Crystal, Symmetry, System, Theory, Result
Y-Pb compound YPb₂, Cmcm, +0.75% isotropic strain within the (100) plane, HSEsol+SOC, calculated bandgap energy 0.00 eV
lanthanum yttrium oxide (LaY₃O), P4/mmm, -, PBEsol, transverse elastic wave velocity in the polycrystal 2.477 km/s; θD from elastic constants 283.1 K
Ca-Cu-Sn compound CaCu₂Sn, P4/mmm, -, HSE06, V/N 19.7 Å3/atom
Rb₄Au₄Se₂TeS, Imm2, -, PBEsol, me* 0.39 m0